DFT results

In the lab, MnRuAs (Fe2P type, P-62m) shows a saturation moment per atom of 1.3 μB.
Q: What does r2SCAN meta-GGA give for MnRuAs (P4/nmm, No. 129)?
A: The net spin moment is 0.0 μB per atom.

Task: estimate the r2SCAN+rVV10 result for Tl₃NbTe₄ (I-43m, No. 217).
Answer: net spin moment 0.0 μB per atom

Task: estimate the r2SCAN meta-GGA result for LaCd₂ (Imma, No. 74).
Answer: net spin moment 0.0 μB per atom

Q: What does r2SCAN meta-GGA give for LuHSe (P-6m2, No. 187)?
A: The net spin moment is 0.0 μB per atom.

Q: What does r2SCAN+rVV10 give for ScICl₄ (C2/m, No. 12)?
A: The net spin moment is 0.0 μB per atom.

Q: What does vdW-DF3-opt2 give for GaSCl (Pmn21)?
A: The net spin moment is 0.0 μB per atom.

Q: What does r2SCAN meta-GGA give for CaHgIn₆ (Fm-3m, No. 225)?
A: The net spin moment is 0.0 μB per atom.

Task: estimate the r2SCAN+rVV10 result for Pb4Ta2TeSe3 (R3m) (remark: the magnetic order is undecided).
Answer: net spin moment 0.0 μB per atom

Task: estimate the r2SCAN meta-GGA result for TiMoH₄ (R-3m, No. 166).
Answer: net spin moment 0.0 μB per atom

Task: estimate the GGA-PBEsol result for Li₃Sc₃Ge₂As (P-62m, No. 189).
Answer: net spin moment 0.0 μB per atom

Task: estimate the r2SCAN+rVV10 result for KBiS2 (P21/c).
Answer: net spin moment 0.0 μB per atom

Q: What does r2SCAN+rVV10 give for ZrCl3 (C2/m)?
A: The net spin moment is 0.0 μB per atom.

Task: estimate the r2SCAN+rVV10 result for Ti₂O₃(OH)₂·2H₂O (Cm, No. 8).
Answer: net spin moment 0.0 μB per atom

Task: estimate the r2SCAN+rVV10 result for ThBiSb (P4/nmm, No. 129).
Answer: net spin moment 0.0 μB per atom

Task: estimate the HSE06 hybrid DFT result for Tl₂Si₂O₇ (C2/m, No. 12).
Answer: net spin moment 0.0 μB per atom

Q: What does r2SCAN meta-GGA give for La4As3 (I-43d)?
A: The net spin moment is 0.0 μB per atom.

Q: What does r2SCAN+rVV10 give for Cs₂SiH₆ (Fm-3m, No. 225)?
A: The net spin moment is 0.0 μB per atom.

Task: estimate the r2SCAN meta-GGA result for LaCuGa6 (P4/mmm).
Answer: net spin moment 0.0 μB per atom

Task: estimate the r2SCAN+rVV10 result for germanium(IV) oxide (GeO₂) (Ama2, No. 40).
Answer: net spin moment 0.0 μB per atom

Q: What does r2SCAN meta-GGA give for YBi₂O₄Br (P4/mmm, No. 123)?
A: The net spin moment is 0.0 μB per atom.

Task: estimate the r2SCAN+D4 result for BiI₂Br (Immm, No. 71).
Answer: net spin moment 0.0 μB per atom

Q: What does HSE06 hybrid DFT give for RbSbO₃ (Pm-3m, No. 221)?
A: The net spin moment is 0.0 μB per atom.

Task: estimate the r2SCAN+rVV10 result for PtPbBi (P2₁3, No. 198).
Answer: net spin moment 0.0 μB per atom

Q: What does r2SCAN meta-GGA give for Ca₂Pd₄As₃ (I-4m2, No. 119)?
A: The net spin moment is 0.0 μB per atom.